Calculated properties

r2SCAN+rVV10 run on wz-AlN with a cation-site Gd concentration of 8.33%, stress-free, one quasi-random Al44Gd4N48 cell (remark: this method missed its lab check) finished: electronic dielectric constant in the basal plane = 4.53, optical dielectric constant along the c-axis = 4.69
RPBE run on B2 ScAl (space group Pm-3m) finished: unit-cell edge length a = 3.4108 angstrom [expt.: a = 3.45 Å (CsCl type, 298 K)]